DFT results

compound	space group	theory	heat of formation [eV/atom]
CsHo₂Te₃	R3m	DFT-r2SCAN	-1.58